formula & theory & remark & result \\
\hline
an adatom of Cr on free-standing monolayer 2H-MoTe2 & HSE06 & the same atoms are lower as another defect; a hybrid suits the metal reservoir poorly; not checked against measurements & E$_{form}$ (neutral, bcc Cr reference) 2.11 eV \\
free-standing 2H-MoS$_2$ monolayer with one Mo atom replaced by vanadium and one H atom adsorbed beside it & HSE06 & a hybrid suits the metal reservoir poorly; not checked against measurements & formation energy when neutral (from bcc V, H2 gas and bcc Mo) 0.23 eV \\
Cd on W's site in free-standing monolayer 2H-WSe2 & r²SCAN+rVV10 & not checked against measurements & defect formation energy in the neutral charge state, with chemical potentials set by hcp Cd and bcc W 4.47 eV \\
carbon adatom on free-standing single-layer 1T-SnS$_2$ & rev-vdW-DF2 & the same atoms are lower as another defect; not checked against measurements & formation energy when neutral (from graphite) 4.01 eV \\
W interstitial inside the layer of free-standing monolayer 2H-WS$_2$ & rev-vdW-DF2 & the same atoms are lower as another defect; not checked against measurements & E$_{form}$ (neutral, bcc W reference) 5.53 eV; defect formation energy in the neutral charge state, W-rich limit 5.53 eV; defect formation energy in the neutral charge state, S-rich limit 8.02 eV \\
Ge on In's site in free-standing monolayer InSe & r²SCAN+rVV10 & a lower bound, as the guest's own compounds aren't counted; not checked against measurements & energy of formation when neutral, indium-rich, taking germanium from its diamond-structure crystal 1.82 eV; energy of formation when neutral, selenium-rich, taking germanium from its diamond-structure crystal 0.62 eV \\
C_B–V_N complex in free-standing monolayer h-BN & HSE06 & a lower bound, as the guest's own compounds aren't counted; not checked against measurements & charge-neutral formation energy, B-rich limit, C from graphite 7.63 eV; charge-neutral formation energy, N-rich limit, C from graphite 7.63 eV \\
Sn_Se in free-standing monolayer 2H-MoSe$_2$ & rev-vdW-DF2 & a lower bound, as the guest's own compounds aren't counted; not checked against measurements & neutral defect formation energy under Mo-rich conditions, with μ_Sn referenced to α-Sn 1.64 eV; neutral defect formation energy under Se-rich conditions, with μ_Sn referenced to α-Sn 2.56 eV \\
an adatom of Ga on free-standing monolayer GaSe & r²SCAN+rVV10 & not checked against measurements & neutral defect formation energy relative to bulk Ga 2.22 eV; defect formation energy in the neutral charge state, Ga-rich limit 2.22 eV; defect formation energy in the neutral charge state, Se-rich limit 3.48 eV \\
C_S defect in a free-standing 1T-ZrS$_2$ monolayer & r²SCAN+rVV10 & the same atoms are lower as another defect; not checked against measurements & formation energy when neutral (from graphite and α-S) 5.15 eV \\
Au_Pt defect in a free-standing 1T-PtSe$_2$ monolayer & HSE06 & a hybrid suits the metal reservoir poorly; not checked against measurements & formation energy when neutral (from fcc Au and fcc Pt) 2.36 eV \\
a vacancy of Te beside a vacancy of Te in the same plane in free-standing monolayer 2H-WTe2 & r²SCAN+rVV10 & not checked against measurements & neutral defect formation energy relative to bulk Te 4.84 eV \\
an adatom of C on free-standing monolayer 1T-HfS2 & rev-vdW-DF2 & the same atoms are lower as another defect; not checked against measurements & formation energy when neutral (from graphite) 4.15 eV \\
Sb_Sn substitutional impurity in free-standing monolayer SnS with a puckered honeycomb lattice & rev-vdW-DF2 & a lower bound, as the guest's own compounds aren't counted; not checked against measurements & formation energy of the neutral defect (Sn-rich, Sb from solid Sb) 1.42 eV; formation energy of the neutral defect (S-rich, Sb from solid Sb) 0.59 eV \\
Bi substitutional at the Ga site of freestanding single-layer GaS & rev-vdW-DF2 & a lower bound, as the guest's own compounds aren't counted; not checked against measurements & formation energy of the neutral defect (Ga-rich, Bi from solid Bi) 2.30 eV; formation energy of the neutral defect (S-rich, Bi from solid Bi) 1.02 eV \\
an adatom of Ti on free-standing monolayer 1T-ZrSe2 & r²SCAN+rVV10 & depends on the cell's size; not checked against measurements & charge-neutral formation energy, hcp Ti reference 0.48 eV \\